Calculated properties

With GGA-PBEsol, we obtain for wurtzite-type AlN with yttrium substituted on 16.7% of the cation sites ((0001)-oriented film at -1% epitaxial strain, biaxial, one Al40Y8N48 special quasirandom structure, uniform switching through the hexagonal layered (h-BN-type) phase) a spontaneous polarisation along c, taken as half the switched charge of 124.6 μC cm⁻².
With DFT-LDA, we obtain for w-GaN:Sc with Sc at 41.7% of cation sites, filling adjacent (0001) cation layers successively (Ga28Sc20N48 cell relaxed to zero stress, spatially uniform P reversal passing through the layered hexagonal configuration) a spontaneous polarisation along c, taken as half the switched charge of 119.9 μC cm⁻².
With r²SCAN, we obtain for wurtzite-type AlN with gallium substituted on 8.33% of the cation sites (zero stress, single Al44Ga4N48 SQS, homogeneous polarization switching via the nonpolar h-BN-like phase) a spontaneous polarisation along c, taken as half the switched charge of 135.0 μC cm⁻².
With r²SCAN+rVV10, we obtain for HfO2 (Pca2₁) (film orientation (001), biaxial strain +2%, switching mode uniform, path with polar and spacer layers exchanged) (remark: not checked against measurements) a spontaneous polarisation along c, taken as half the switched charge of 46.4 μC cm⁻².
Calculations on wurtzite Ga0.75Sc0.25N with B on 4.17% of the cation sites (stress-free, one quasi-random Ga34Sc12B2N48 cell, uniform polarization reversal through the layered hexagonal structure) with r²SCAN yield a spontaneous polarisation along c, taken as half the switched charge of 121.9 μC cm⁻².
With r²SCAN, we obtain for wurtzite-type AlN with boron substituted on 2.08% of the cation sites (zero stress, single Al47BN48 SQS, homogeneous polarization switching via the nonpolar h-BN-like phase) a spontaneous polarisation along c, taken as half the switched charge of 135.8 μC cm⁻².
With DFT-LDA, we obtain for wurtzite-type GaN with yttrium substituted on 16.7% of the cation sites ((0001)-oriented film at +1% epitaxial strain, biaxial, one Ga40Y8N48 special quasirandom structure, uniform switching through the hexagonal layered (h-BN-type) phase) a spontaneous polarisation along c, taken as half the switched charge of 117.9 μC cm⁻².
With GGA-PBEsol, we obtain for wurtzite-type GaN with yttrium substituted on 8.33% of the cation sites ((0001)-oriented film at -1% epitaxial strain, biaxial, one Ga44Y4N48 special quasirandom structure, uniform switching through the hexagonal layered (h-BN-type) phase) a spontaneous polarisation along c, taken as half the switched charge of 131.4 μC cm⁻².
With r²SCAN, we obtain for wurtzite AlN with Y on 16.7% of the cation sites (stress-free, one quasi-random Al40Y8N48 cell, uniform polarization reversal through the layered hexagonal structure) a spontaneous polarisation along c, taken as half the switched charge of 119.9 μC cm⁻².
Calculations on wurtzite-type Al0.75Sc0.25N with gallium substituted on 8.33% of the cation sites (zero stress, single Al32Sc12Ga4N48 SQS, homogeneous polarization switching via the nonpolar h-BN-like phase) with r²SCAN+rVV10 yield a spontaneous polarisation along c, taken as half the switched charge of 118.1 μC cm⁻², an average anion displacement relative to the cations of 1.111 Å and a mean effective charge of an anion over its switching displacement of -3.00 e.
Calculations on wurtzite Al0.75Sc0.25N with Y on 16.7% of the cation sites ((0001) film at -2% biaxial strain, one quasi-random Al28Sc12Y8N48 cell, uniform polarization reversal through the layered hexagonal structure) with r²SCAN+rVV10 yield a spontaneous polarisation along c, taken as half the switched charge of 112.9 μC cm⁻², an average anion displacement relative to the cations of 1.158 Å and a mean effective charge of an anion over its switching displacement of -2.95 e.
With DFT-LDA, we obtain for polar orthorhombic (Pca21) HfO2 with Y on 6.25% of the cation sites and compensating vacancies on 1.56% of the O sites, with the dopants filling adjacent cation planes in turn, normal to the polar phase's b axis (mechanically free, Hf30Y2O63 cell, homogeneous polarization reversal along the pathway through the tetragonal polymorph) a spontaneous polarisation along c, taken as half the switched charge of 51.9 μC cm⁻².
Calculations on wurtzite-type GaN with gadolinium substituted on 16.7% of the cation sites ((0001)-oriented film at +1% epitaxial strain, biaxial, one Ga40Gd8N48 special quasirandom structure, uniform switching through the hexagonal layered (h-BN-type) phase) with r²SCAN yield a spontaneous polarisation along c, taken as half the switched charge of 116.0 μC cm⁻².
Calculations on wurtzite Al0.83Sc0.17N with Ga on 8.33% of the cation sites (stress-free, one quasi-random Al36Sc8Ga4N48 cell, uniform polarization reversal through the layered hexagonal structure) with r²SCAN+rVV10 yield a spontaneous polarisation along c, taken as half the switched charge of 124.2 μC cm⁻², an average anion displacement relative to the cations of 1.144 Å and a mean effective charge of an anion over its switching displacement of -2.99 e.
Calculations on w-GaN:Sc with Sc at 25% of cation sites, filling adjacent (0001) cation layers successively (Ga36Sc12N48 cell relaxed to zero stress, spatially uniform P reversal passing through the layered hexagonal configuration) with DFT-LDA yield a spontaneous polarisation along c, taken as half the switched charge of 126.2 μC cm⁻².
Calculations on wurtzite AlN with Sc on 41.7% of the cation sites ((0001) film at +2% biaxial strain, one quasi-random Al28Sc20N48 cell, uniform polarization reversal through the layered hexagonal structure) with GGA-PBEsol yield a spontaneous polarisation along c, taken as half the switched charge of 73.8 μC cm⁻².
With DFT-LDA, we obtain for wurtzite AlN with B on 8.33% of the cation sites ((0001) film at -1% biaxial strain, one quasi-random Al44B4N48 cell, uniform polarization reversal through the layered hexagonal structure) a spontaneous polarisation along c, taken as half the switched charge of 145.0 μC cm⁻².
Calculations on wurtzite-type AlN with scandium substituted on 16.7% of the cation sites ((0001)-oriented film at 0% epitaxial strain, biaxial, one Al40Sc8N48 special quasirandom structure, uniform switching through the hexagonal layered (h-BN-type) phase) with GGA-PBEsol yield a spontaneous polarisation along c, taken as half the switched charge of 122.3 μC cm⁻².
Calculations on Zn-doped wurtzite Al0.67Sc0.33N with 18.8% cation substitution and compensating N vacancies on 6.25% of N sites (zero stress, single Al23Sc16Zn9N45 SQS, homogeneous polarization switching via the nonpolar h-BN-like phase) with DFT-LDA yield a spontaneous polarisation along c, taken as half the switched charge of 77.8 μC cm⁻².
Calculations on wurtzite-type GaN with scandium substituted on 50% of the cation sites ((0001)-oriented film at +1% epitaxial strain, biaxial, one Ga24Sc24N48 special quasirandom structure, uniform switching through the hexagonal layered (h-BN-type) phase) with r²SCAN+rVV10 yield a spontaneous polarisation along c, taken as half the switched charge of 91.9 μC cm⁻², an average anion displacement relative to the cations of 0.916 Å and a mean effective charge of an anion over its switching displacement of -3.17 e.
With r²SCAN+rVV10, we obtain for wurtzite-type ZnO with magnesium substituted on 33.3% of the cation sites (zero stress, single Zn32Mg16O48 SQS, homogeneous polarization switching via the nonpolar h-BN-like phase) a spontaneous polarisation along c, taken as half the switched charge of 82.5 μC cm⁻², an average anion displacement relative to the cations of 1.206 Å and a mean effective charge of an anion over its switching displacement of -2.00 e.
Calculations on wurtzite-type AlN with gallium substituted on 33.3% of the cation sites (zero stress, single Al32Ga16N48 SQS, homogeneous polarization switching via the nonpolar h-BN-like phase) with GGA-PBEsol yield a spontaneous polarisation along c, taken as half the switched charge of 134.8 μC cm⁻².
Calculations on Zn-doped wurtzite AlN with 6.25% cation substitution and compensating N vacancies on 2.08% of N sites (zero stress, single Al45Zn3N47 SQS, homogeneous polarization switching via the nonpolar h-BN-like phase) with r²SCAN yield a spontaneous polarisation along c, taken as half the switched charge of 128.5 μC cm⁻².
With r²SCAN+rVV10, we obtain for wurtzite AlN with Mg on 8.33% of the cation sites and O on 8.33% of the anion sites (stress-free, one quasi-random Al44Mg4N44O4 cell, uniform polarization reversal through the layered hexagonal structure) a spontaneous polarisation along c, taken as half the switched charge of 128.7 μC cm⁻², an average anion displacement relative to the cations of 1.167 Å and a mean effective charge of an anion over its switching displacement of -2.89 e.
With GGA-PBEsol, we obtain for wurtzite AlN with Mg on 2.08% of the cation sites and O on 2.08% of the anion sites (stress-free, one quasi-random Al47MgN47O cell, uniform polarization reversal through the layered hexagonal structure) a spontaneous polarisation along c, taken as half the switched charge of 132.1 μC cm⁻².
Calculations on wurtzite-type AlN with scandium substituted on 25% of the cation sites ((0001)-oriented film at +3% epitaxial strain, biaxial, one Al36Sc12N48 special quasirandom structure, uniform switching through the hexagonal layered (h-BN-type) phase) with GGA-PBEsol yield a spontaneous polarisation along c, taken as half the switched charge of 92.8 μC cm⁻².
Calculations on wurtzite-type AlN with gadolinium substituted on 8.33% of the cation sites ((0001)-oriented film at -2% epitaxial strain, biaxial, one Al44Gd4N48 special quasirandom structure, uniform switching through the hexagonal layered (h-BN-type) phase) with DFT-LDA yield a spontaneous polarisation along c, taken as half the switched charge of 138.8 μC cm⁻².
Calculations on wurtzite-type AlN with scandium substituted on 16.7% of the cation sites (zero stress, single Al40Sc8N48 SQS, homogeneous polarization switching via the nonpolar h-BN-like phase) with r²SCAN yield a spontaneous polarisation along c, taken as half the switched charge of 123.5 μC cm⁻².
With GGA-PBEsol, we obtain for wurtzite-type GaN with boron substituted on 4.17% of the cation sites ((0001)-oriented film at +1% epitaxial strain, biaxial, one Ga46B2N48 special quasirandom structure, uniform switching through the hexagonal layered (h-BN-type) phase) a spontaneous polarisation along c, taken as half the switched charge of 132.4 μC cm⁻².
With r²SCAN+rVV10, we obtain for wurtzite AlN with Sc on 8.33% of the cation sites ((0001) film at -2% biaxial strain, one quasi-random Al44Sc4N48 cell, uniform polarization reversal through the layered hexagonal structure) a spontaneous polarisation along c, taken as half the switched charge of 139.7 μC cm⁻², an average anion displacement relative to the cations of 1.236 Å and a mean effective charge of an anion over its switching displacement of -2.93 e.
With GGA-PBEsol, we obtain for wurtzite-type AlN with boron substituted on 16.7% of the cation sites ((0001)-oriented film at -2% epitaxial strain, biaxial, one Al40B8N48 special quasirandom structure, uniform switching through the hexagonal layered (h-BN-type) phase) a spontaneous polarisation along c, taken as half the switched charge of 152.0 μC cm⁻².
Calculations on Hf0.5Zr0.5O2 (Pca2₁) (zero stress, single Hf16Zr16O64 SQS cell, homogeneous polarization switching with polar and spacer layers interchanged) with r²SCAN (remark: not checked against measurements) yield a spontaneous polarisation along c, taken as half the switched charge of 52.0 μC cm⁻².